crystal, space group, method, remark, formation energy [eV atom⁻¹]
cubic RuCrCoGa, F-43m, DFT-r2SCAN, doubtful, -0.1
monoclinic CdBi2O4, C2/m, DFT-HSE06, -, -1.0
Pb2SnSi3C6, P1, optB88-vdW, doubtful: it includes the strain energy of another functional's geometry, 0.8
monoclinic La2NiCu, P21/m, DFT-PBEsol, -, -0.2
trigonal K2TiN2, P-3m1, DFT-HSE06, -, -0.3
monoclinic Ti6AlGa2N3, C2/m, DFT-r2SCAN, -, -1.3
RhC4N2H4Br2, Cmmm, DFT (LDA), doubtful, -0.3
rhombohedral Rh2CuAl4, R-3m, MACE-MPA-0 (machine-learned potential), -, -0.7